1. cubic rocksalt (B1) ZnO with lithium and aluminum substituting 16.7% and 16.7% of the cations, respectively, stress-free, one quasi-random Zn32Li8Al8O48 cell: r2SCAN+rVV10 mean Bader charge on Zn atoms 1.33 e, mean Bader charge on Al atoms 2.59 e, mean Bader charge on Li atoms 0.90 e, mean Bader charge on O atoms -1.47 e
2. Zn/Mo-codoped ZrO2 in the antipolar Pbca phase, 3.12 cation% Zn and 3.12 cation% Mo, stress-free, one quasi-random Zr30ZnMoO64 cell: r2SCAN+rVV10 mean Bader charge on Zn atoms 1.42 e, mean Bader charge on Zr atoms 2.69 e, mean Bader charge on Mo atoms 2.84 e, mean Bader charge on O atoms -1.33 e